Simulation summary

At the TASK level, an O vacancy with added 2 H near the interface of SiO2 on the polar faces of 4H-SiC (0.7 Å into the amorphous SiO2 from interface 2, the C face, (000-1), of 4H-SiC against SiO2) (remark: one site in one model; a metastable level in HSE06; the passivant doesn't stay bonded at the defect; its depth differs with its charge; the same calculation in HSE06 missed its lab check) shows a trap energy ET − EV for the +2/+1 transition, with EV of 4H-SiC of 1.51 eV.